DFT results

Within r2SCAN, Ac2GaN2 (Cmcm) is found to have a bulk modulus of 102 GPa.
Within r2SCAN, FeCoGa6 (Cmmm) is found to have a bulk modulus of 113 GPa.
LaTeBr (Pnma) was studied in r2SCAN+rVV10, where its bulk modulus equals 34 GPa.
Within r2SCAN, ErHfN2 (P63/mmc) is found to have a bulk modulus of 227 GPa.
Rh3SnGe2 (P6/mmm) was studied in LDA, where its bulk modulus equals 185 GPa.
Within r2SCAN+rVV10, Hg3Al6Ge2SiAs12 (I222) is found to have a bulk modulus of 73 GPa.
Within r2SCAN+rVV10, CsCuAl3Si (P4/nmm) is found to have a bulk modulus of 36 GPa.
Within r2SCAN+rVV10, RbYHf2O6 (P21/c) is found to have a bulk modulus of 114 GPa.
CuAl3PN5 (I-42m) was studied in r2SCAN+rVV10, where its bulk modulus equals 221 GPa.
Y2PdSn6 (Cmmm) was studied in r2SCAN, where its bulk modulus equals 68 GPa.
CsCa4Hg2TlC16 (P-3m1) was studied in r2SCAN+rVV10, where its bulk modulus equals 86 GPa.
Ta3Ni7Sb2 (P-4m2) was studied in r2SCAN, where its bulk modulus equals 78 GPa.